Computed values

Within HSE06, phosphorus on the selenium site (P_Se) in zinc-blende ZnSe [F-43m] (q = -1) is found to have an on-site IFC of P (isotropic) of 12.6 eV/Å².